First-principles data

Ti2ZrBa3O9 (Amm2), biaxial ε∥ = +2%, (100) plane by rigid-ion Morse (force field) (remark: doubtful) -> energy relative to the unstrained structure 9.318 meV atom⁻¹, average in-plane stress (tensile positive) 5.304 GPa
TaAlO4 (Cmc21), biaxial ε∥ = +2.25%, (001) plane by PBEsol -> energy relative to the unstrained structure 11.31 meV atom⁻¹, average in-plane stress (tensile positive) 6.942 GPa
6H-ZnSe (P63mc), +1.5% uniaxial strain along [1-100] by Stillinger-Weber (force field) -> energy relative to the unstrained structure 1.193 meV atom⁻¹, uniaxial normal stress (compression negative) 1.148 GPa
orthorhombic TiBaO3, biaxial ε∥ = -1.2%, (001) plane by PBEsol -> energy relative to the unstrained structure 4.430 meV atom⁻¹, average in-plane stress (tensile positive) -4.440 GPa
LiAgF2 (Cm), -0.8% uniaxial strain along [100] by PBEsol -> energy relative to the unstrained structure 0.133 meV atom⁻¹, uniaxial normal stress (compression negative) -0.423 GPa
SnPbSTe (R3m), biaxially strained by +2.4% in the (0001) plane, cell otherwise fixed by PET-OMat-S (machine-learned potential) -> energy relative to the unstrained structure 9.111 meV atom⁻¹, average in-plane stress (tensile positive) 1.915 GPa
CuAg2Co9 (Pm), +1.5% shear, axes [100] and [010] by PET-OMat-S (machine-learned potential) -> energy relative to the unstrained structure 0.546 meV atom⁻¹, shear stress τ 0.951 GPa
CrCa2O4 (I4/mmm), biaxially strained by +3% in the (001) plane, cell otherwise fixed by MACE-MPA-0 (machine-learned potential) -> energy relative to the unstrained structure 19.25 meV atom⁻¹, average in-plane stress (tensile positive) 7.739 GPa
alpha-SnO, biaxially strained by +3% in the (001) plane, cell otherwise fixed by rev-vdW-DF2 -> energy relative to the unstrained structure 15.47 meV atom⁻¹, average in-plane stress (tensile positive) 4.582 GPa
In2BSb3 (P-3m1), biaxial ε∥ = -1%, (11-20) plane by PET-OMAD-S (machine-learned potential) -> energy relative to the unstrained structure 1.094 meV atom⁻¹, average in-plane stress (tensile positive) -0.743 GPa
AlPtCoTi (Pmmm), biaxially strained by -2.4% in the (001) plane, cell otherwise fixed by MACE-MPA-0 (machine-learned potential) -> energy relative to the unstrained structure 22.37 meV atom⁻¹, average in-plane stress (tensile positive) -11.64 GPa
TiSi2O6 (C222), biaxial ε∥ = -2.25%, (100) plane by PBEsol (remark: doubtful) -> energy relative to the unstrained structure 7.969 meV atom⁻¹
ZrHf3C2N2 (I4/mmm), biaxial ε∥ = -1.5%, (001) plane by SevenNet-0 (machine-learned potential) -> energy relative to the unstrained structure 9.793 meV atom⁻¹, average in-plane stress (tensile positive) -8.837 GPa
ordered Cd0.25Zn0.75S (P3m1), biaxial ε∥ = -0.75%, (10-10) plane by r2SCAN+D4 -> energy relative to the unstrained structure 0.915 meV atom⁻¹, average in-plane stress (tensile positive) -0.954 GPa
In2SSe2 (P-3m1), biaxial ε∥ = +2%, (0001) plane by PET-OMat-S+D3(BJ) (machine-learned potential) -> energy relative to the unstrained structure 6.916 meV atom⁻¹, average in-plane stress (tensile positive) 2.215 GPa
Ga2In2Se3Te (P3m1), biaxial ε∥ = -0.8%, (0001) plane by r2SCAN+D3(BJ) -> energy relative to the unstrained structure 1.162 meV atom⁻¹, average in-plane stress (tensile positive) -0.785 GPa
antiperovskite SnCa3O, biaxial ε∥ = +0.75%, (001) plane by MACE-MPA-0+D3(BJ) (machine-learned potential) -> energy relative to the unstrained structure 0.916 meV atom⁻¹, average in-plane stress (tensile positive) 0.867 GPa
FeBC (P63mc), biaxially strained by +1% in the (11-20) plane, cell otherwise fixed by PET-OMat-S (machine-learned potential) -> energy relative to the unstrained structure 1.996 meV atom⁻¹, average in-plane stress (tensile positive) 4.192 GPa
ordered Ga0.25Al0.75As (P-3m1), biaxial ε∥ = -3.6%, (11-20) plane by GFN1-xTB (tight binding) (remark: doubtful: it relaxed to a cell whose proportions differ from the given one's by over 8%) -> energy relative to the unstrained structure 16.25 meV atom⁻¹, average in-plane stress (tensile positive) -3.716 GPa
cubic NbSrO3, biaxial ε∥ = +2.4%, (001) plane by SCAN (remark: doubtful: it includes the strain energy of another functional's geometry) -> energy relative to the unstrained structure 26.76 meV atom⁻¹
hexagonal-diamond Ge (P63/mmc), -2.4% biaxial strain in the (0001) plane by LDA -> energy relative to the unstrained structure 15.45 meV atom⁻¹, average in-plane stress (tensile positive) -4.980 GPa
Y2LuLaO6 (P3m1), biaxial ε∥ = -0.75%, (0001) plane by PBE -> energy relative to the unstrained structure 1.305 meV atom⁻¹, average in-plane stress (tensile positive) -1.971 GPa
ordered Cd0.25Zn0.75O (P3m1), biaxial ε∥ = +0.75%, (0001) plane by PBEsol -> energy relative to the unstrained structure 0.506 meV atom⁻¹, average in-plane stress (tensile positive) 1.335 GPa
WSe2, nanosheet, uniaxially strained in-plane by +6%, normal to a shortest lattice vector, remaining dimensions unchanged by PBEsol -> energy relative to the unstrained structure 42.65 meV atom⁻¹, in-plane uniaxial stress (+ tensile, − compressive) 6.889 N/m